First-principles data

monolayer GaSe-type AlTe on a polar monolayer of α-In2Se3-type In2S3, 1×1 on 1×1 cells, the polar layer strained to fit by r2SCAN+rVV10 (remark: not checked against measurements) => biaxial strain of the α-In2Se3-type In2S3 layer 5.42 %, magnitude of the electrostatic potential step across a lone α-In2Se3-type In2S3 layer on this lattice 1.51 V, biaxial strain of the GaSe-type AlTe layer 0.00 %